First-principles data

Ga2 Nb3 (P4/mbm, no. 127) by linear response in r²SCAN => λ 0.22
Fe13 Ge2 (C2/m, no. 12), (31-3) facet by r²SCAN => surface energy σ 2.19 J/m²